First-principles data

hybrid DFT (HSE06) gives a (010) slab of FePd₅ (Cmmm) (5.7 Å thick film) (remark: doubtful: it includes the strain energy of another functional's geometry) a γ_surf of 1.4 J m-2.
hybrid DFT (HSE06) predicts that a (110) slab of Mg₃Pd₄Ta (P4/mmm) (6.2 Å thick film) (remark: doubtful: it includes the strain energy of another functional's geometry) has a γ_surf of 1.4 J m-2.
DFT-LDA gives a (110) slab of Co₂Ni₃Pd₂ (Imm2) (10.4 Å thick film) (remark: doubtful: it includes the strain energy of another functional's geometry) a γ_surf of 2.5 J m-2.
r²SCAN+rVV10 gives a (112̄0) slab of Co₅Cu₂ (R3̄m) (6.2 Å thick film) (remark: doubtful: it includes the strain energy of another functional's geometry) a γ_surf of 2.7 J m-2.
DFT (PBEsol) predicts that a (110) slab of AlLiMoOs (F4̄3m) (4.3 Å thick film) has a γ_surf of 2.3 J m-2.
DFT (PBEsol) predicts that a (112̄0) slab of Ta₂W (P3̄m1) (9.1 Å thick film) has a γ_surf of 2.9 J m-2.
DFT (PBEsol) predicts that a (0001) slab of Ge₂Mo (P6₂22) (9.0 Å thick film) has a γ_surf of 1.6 J m-2.
DFT (PBEsol) gives a (112̄0) slab of LaMgNi₂Si₂ (P3̄m1) (4.1 Å thick film) a γ_surf of 1.4 J m-2.
DFT (r2SCAN) gives a (100) slab of BiCeOS₂ (P4/nmm) (8.1 Å thick film) (remark: doubtful: it includes the strain energy of another functional's geometry) a γ_surf of 0.5 J m-2.
PET-OMat-S (machine-learned potential) predicts that a (010) slab of AlAs₄BGa₂ (Cm) (5.7 Å thick film) has a γ_surf of 0.6 J m-2.
r²SCAN+SOC predicts that the (11-20) surface of RhPtCu2 (R3m) (4.0 Å film) (remark: doubtful: it includes the strain energy of another functional's geometry) has a γ_surf of 2.1 J m-2.
HSE12 predicts that a (101̄0) slab of AgMg₆Pt₂ (P3̄m1) (8.0 Å thick film) (remark: doubtful: it includes the strain energy of another functional's geometry) has a γ_surf of 1.1 J m-2.
hybrid DFT (HSE06) gives a (010) slab of AsMo₂S₂ (P2₁/m) (6.3 Å thick film) (remark: doubtful: it includes the strain energy of another functional's geometry) a γ_surf of 1.3 J m-2.
HISS predicts that a (001) slab of Ge₂Rh₄Y (P4₂/mnm) (7.7 Å thick film) (remark: doubtful: it includes the strain energy of another functional's geometry) has a γ_surf of 2.1 J m-2.
DFT (PBEsol) predicts that the (10-10) surface of BaMgAu (P-62m) (14.0 Å film) has a γ_surf of 0.6 J m-2.
DFT (r2SCAN) predicts that the (10-10) surface of MnSe (P63mc) (10.8 Å film) (remark: not the ground state) has a γ_surf of 0.4 J m-2.
DFT (PBEsol) predicts that a (001) slab of O₆Pb₂RuSr (P2₁/c) (4.1 Å thick film) has a γ_surf of 0.7 J m-2.
PBEsol+D3(BJ) predicts that a (112̄0) slab of Al₂As₃Ga (P3m1) (6.0 Å thick film) (remark: doubtful: it includes the strain energy of another functional's geometry) has a γ_surf of 1.1 J m-2.
SevenNet-0 (machine-learned potential) predicts that a (101̄0) slab of Fe₃PW₂ (P6₃/mmc) (12.3 Å thick film) has a γ_surf of 2.6 J m-2.
MS1 gives the (010) surface of SrScCuTe3 (P21/m) (6.3 Å film) (remark: doubtful: it includes the strain energy of another functional's geometry) a γ_surf of 0.6 J m-2.
MEAM (force field) predicts that a (001) slab of MnNi₂ (I4₁/amd) (10.8 Å thick film) has a γ_surf of 1.8 J m-2.
DFT (r2SCAN) predicts that a (110) slab of MnRuSnTi (F4̄3m) (8.7 Å thick film) (remark: doubtful: it includes the strain energy of another functional's geometry) has a γ_surf of 1.2 J m-2.
DFT (r2SCAN) predicts that a (112̄0) slab of Al₂AsP (R3̄m) (7.2 Å thick film) has a γ_surf of 0.7 J m-2.
HSEsol predicts that a (112̄0) slab of C₂GaInV₄ (P6̄m2) (5.9 Å thick film) (remark: doubtful: it includes the strain energy of another functional's geometry) has a γ_surf of 2.7 J m-2.